Compound	Space group	Case	Functional	Remark	Calculated band gap [eV]	experiment
Ru₄Al₃In₉	P1	-	r²SCAN+D3(BJ)-ATM	-	0.00	-
zinc-blende beryllium telluride	-	shear strain of +6.75% between the [110] and [001] directions	DFT-HSE06	-	2.31	unstrained BeTe (F-43m): band gap = 2.8 eV
rubidium hydrogen sulfide	Cmcm	at 3 GPa, starting from the Cmcm structure	DFT-HSE06	-	4.46	-
TiAu₂	I4/mmm	+1.2% (100) biaxial strain	DFT-HSE06	-	0.00	-
NaCl-type strontium monoselenide	-	-	PBE0	-	3.71	optical gap = 3.73 eV (NaCl type, 300 K, absorption edge)
TiAl₂	P6₂22	at the lattice parameters of TiSi₂	DFT-HSE06	-	0.00	-
MgMnCo₂	P4/mmm	-2.25% (001) biaxial strain	r²SCAN+SOC	-	0.00	-
m-lithium manganese dioxide	-	-	DFT-HSE06	not the ground state	3.19	-
Mg₂CdO₃	Immm	-	MN12-SX	-	3.48	-
AgCuHgGeSe₄	I4̄	+1% (100) biaxial strain	r²SCAN+SOC	doubtful: so small a gap may close between the k-points	0.02	-
CaTi2Ir3	P4/mmm	-	DFT-HSE06	-	0.00	-
Pt2Ag5	C2/m	-	WC	-	0.00	-
Zn₄HgTe₅	R3m	at the lattice parameters of Cd₄HgTe₅	r²SCAN+D3(BJ)-ATM	-	0.34	-
Cd4ZnSeTe4	I-4m2	-	PBEsol+D3(BJ)	-	0.68	-
Zr₄PdAu	I422	at the lattice parameters of Zr₄PdCu	DFT-HSE06	-	0.00	-
PtClBr₃	Cc	-	HSE06+D3(BJ)	-	2.11	-
CaNi₂Si₂N	I4/mmm	-	DFT-HSE06	-	0.00	-
BaNi3Ag2	P6/mmm	on the lattice of BaPt3Ag2	PBEsol+DMFT	-	0.00	-
MgCd3	I4/mmm	-	r²SCAN+D3(BJ)	-	0.00	MgCd3 (DO_19, P63/mmc): band gap = 0 eV (a metal, no gap)
In₄BP₃Sb₂	Cm	-	HSEsol	-	0.60	-
Cd₅S₂Se₃	Imm2	-	DFT-r2SCAN	-	1.17	-
AlCoMoNi	Pmmm	-	WC	-	0.00	-
Ba3Sr3P3ICl2	Cm	-3.6% biaxial strain in the (001) plane, other dimensions held	DFT-r2SCAN	-	1.42	-
Co₂GaGe	Fm3̄m	+4.5% (001) biaxial strain, out-of-plane dimension fixed	WC	-	0.00	-
Hg3HfTi2N6	C2/m	-	LAK	-	0.76	-
Ba₄Ca₄Ga₃Sn	P1	-	DFT-PBEsol	-	0.00	-
LaGeAl₃	I4mm	-	DFT (LDA)	-	0.00	-
CaCu2GeSi	I4mm	-	HSE12+SOC	-	0.00	-
GaSCl	R3m	on the lattice of AlSCl	DSH	-	5.04	-
K₂CdSiTe₄	I4̄2m	shear strain of +3.6% between the [110] and [001] directions	DFT-HSE06	-	1.83	-
Li₄OBrI	I4mm	-	HISS	-	5.85	-
SrZrN₂	R3̄m	-	GW (G0W0 from r²SCAN)	-	0.83	-